At the r²SCAN+D3(BJ) level, SrHOCl (P63mc, no. 186) shows a calculated electronic band gap of 5.67 eV. At the r2SCAN level, Mg2ZnSe2Te (I-4m2) (+3.38% shear strain between [100] and [001]) shows a calculated electronic band gap of 2.12 eV. According to HSE12s, Mo2GaC (R-3m, no. 166) has a volume of 13.3 Å³ per atom. According to SevenNet-0+D3(BJ) (machine-learned potential), Ag2ReF6 (P-3m1) (remark: doubtful: it relaxed to a cell whose proportions differ from the given one's by over 8%) has a volume of 13.6 Å³ per atom. At the PET-OMAD-S (machine-learned potential) level, SiO2 (Ia-3d) (+0.75% biaxial strain in the (111) plane) shows a ΔE vs. the undeformed cell of 0.764 meV atom⁻¹ and a ⟨σ∥⟩ (tension positive) of 0.958 GPa. At the PBEsol level, CrMoRu6 (P-6m2) (+2% uniaxial strain along [11-20]) shows a volume of 13.5 Å³ per atom. At the PBEsol level, Ag2AsOF5 (Imm2, no. 44) ((001) plane strained biaxially by -1%) shows a median of the optical transition energies of 9.131 eV, a ΔE vs. the undeformed cell of 1.071 meV atom⁻¹ and a ⟨σ∥⟩ (tension positive) of -0.740 GPa. According to PBEsol, CaCo5 (P6/mmm, no. 191) has a C13 of 118.5 GPa, a C33 of 279.3 GPa, a C44 of 59.46 GPa, a max. atomic spin moment ms of 1.642 μ_B, a Voigt-Reuss-Hill Poisson ratio ν_VRH of 0.331 and a longitudinal acoustic velocity (polycrystalline average) of 5.616 km/s. At the MS0 level, MnV2S6 (C2/m, no. 12) (remark: doubtful) shows a near-Fermi-level density of states (DOS, window half-width ≈ 0.2 eV) of 0.233 states/eV per atom, a near-EF spin polarization of -52.84 % and a max. atomic spin moment ms of 2.111 μ_B. At the TM level, MgCN2 (R-3m) (-3% uniaxial strain along [0001]) shows a calculated direct band gap of 4.495 eV. At the PBEsol level, CaTiH4 (R-3m, no. 166) (with the lattice vectors of SrTiH4) shows a C33 of 122.7 GPa, a C44 of 46.51 GPa, a Voigt-Reuss-Hill Poisson ratio ν_VRH of 0.180, a longitudinal acoustic velocity (polycrystalline average) of 6.572 km/s, a shear sound speed (polycrystalline) of 4.104 km/s and a Debye temperature from elastic constants of 617.4 K. According to LDA (VWN), Hf4O4TeS3 (I4mm, no. 107) has a me* of 0.37 m₀. At the r²SCAN+D3(BJ) level, SO2 (Aea2) (at 1 GPa) shows a me* of 2.10 m₀. At the PET-OMat-S (machine-learned potential) level, Mo2WN (P63/mmc, no. 194) shows an E_f of 0.01 eV/atom. At the PET-OMAD-S (machine-learned potential) level, TiNbSi2As2 (P4mm, no. 99) shows an E_f of -0.71 eV/atom. At the WC level, Au2InBS4 (I-4) shows a near-Fermi-level density of states (DOS, window half-width ≈ 0.2 eV) of 0.066 states/eV per atom.